{"compound": "HfZrO4 (hafnium zirconium oxide)", "space_group": "Pc, no. 7", "system": "H interstitial defect next to Y substituting for Zr (H(i)–Y(Zr)), polar orthorhombic phase, Hf and Zr in alternate (001) planes, charge -1, spin 1/2, about C1 symmetry, nucleus: Zr with 7 O at 2.05 to 2.25 Å, 3.53 Å from the atom with the most spin", "method": "HSE", "remark": "hardly checked against measurements for such a metal; this charge is never the stable one; much of the isotropic part may be the PAW potential's error; the isotropic part is numerically unsure by about 3 MHz; the orbital term is left out, and may be large; the isotropic part lacks core polarization", "principal ⁹¹Zr hyperfine value (smallest in size) [MHz]": -9.50, "principal ⁹¹Zr hyperfine value (middle in size) [MHz]": -11.6, "principal ⁹¹Zr hyperfine value (largest in size) [MHz]": -13.4}
{"compound": "monoclinic ZrO2", "system": "N substituting for O next to N substituting for O (N(O)–N(O)), charge -1, spin 1/2, on the O site with 4 Zr at a mean 2.21 Å and the O site with 4 Zr at a mean 2.21 Å, about Ci symmetry, nucleus: Zr with 5 O at 2.07 to 2.30 Å and 2 N at 2.12 to 2.26 Å, 2.12 Å from the atom with the most spin, mean of 2 alike", "method": "HSE", "remark": "this charge is never the stable one; the isotropic part is numerically unsure by about 3 MHz; the isotropic part lacks core polarization", "principal ⁹¹Zr hyperfine value (smallest in size) [MHz]": 5.13, "principal ⁹¹Zr hyperfine value (middle in size) [MHz]": 14.1, "principal ⁹¹Zr hyperfine value (largest in size) [MHz]": 14.5}